First-principles data

With HSE06 on r2SCAN+rVV10 geometries, we obtain for V-doped 2H-MoSe2 (P63/mmc) with 4.17% of Mo sites substituted (6.7×10²⁰ cm⁻³) (bulk layered compound, periodic impurities in the neutral charge state, lattice vectors from r2SCAN+rVV10 before doping, SOC off) (remark: not checked against measurements; the sampled k-points may miss some valleys) a Fermi level below the valence band edge of 0.274 eV and a Fermi level below the conduction band edge of 1.590 eV.